First-principles data

When FeNi3 (No. 139) is calculated with DFT (PBE) (remark: doubtful), the avg. Fermi velocity vF is 2.460 10⁵ m/s.
We ran DFT (PBE) on V2FeNiS2 (Pm) and found that its theoretical density is 6.109 g cm⁻³, its average nearest-neighbor distance ⟨dNN⟩ is 2.223 Å, its a-axis length is 4.396 Å, its unit-cell parameter b is 3.150 Å, its c-axis length is 5.851 Å and its conventional unit cell angle β is 109.7 °.